Calculated properties

At the HSE06 level, the Al-Cu pair (Al_Si–Cuᵢ) in low quartz (silicon dioxide) (charge +1, spin 1/2, about C1 symmetry, nucleus: Cu with 3 O at 1.86 to 1.99 Å, part of the defect and with the most spin) (remark: transition-metal guests' couplings missed their lab check; much of the isotropic part may be the PAW potential's error; the orbital term is left out, and may be large) shows an A_iso(⁶³Cu) of -61.0 MHz. At the r²SCAN+rVV10 level, the band of the scissor of NH2 bonded to Ga (mixed with the antisymmetric deformation of NH3 bonded to Ga; the 2nd highest in wavenumber of 4 such; 3 modes per cell) on GaN(0001), with NH2 on three in four of the top Ga atoms and NH3 on the rest (1.0 nm² cell) (remark: the slab has an unscreened polarization field) shows a participation of the named motion in the band of 79 %.